Computed values

[HISS] baddeleyite-type hafnia, (H_i–V_Hf) defect complex, total magnetic moment 1 μB for q = -2 and 0 μB for q = -3 (remark: one charge is never the lowest (negative U); such values missed their lab check): vertical emission energy for recombination of a conduction band electron with the defect in charge state -2 = 2.63 eV, E_abs for electron photoemission to the conduction band from q = -3 (vertical) = 5.96 eV
[harmonic transition-state theory on RPBE//rev-vdW-DF2] reaction Rh(Cp)* → Rh(cyclo[CCHCHCHCH])* + H* on Si-terminated MnP-type RhSi(011) (axes b < a < c) precovered with 15.2 Si per nm², 1.58 nm² of surface per periodic cell (remark: the surface itself rearranges; an adsorbed state may be short-lived): common logarithm of the rate constant of the back reaction in s⁻¹ per site, at 300 °C and unit coverages = -3.4